Simulation summary

Compound	Symmetry	Method	Cell volume per atom [Å3/atom]
YHfRuIr	I4/mmm	MACE-MPA-0 (machine-learned potential)	18.6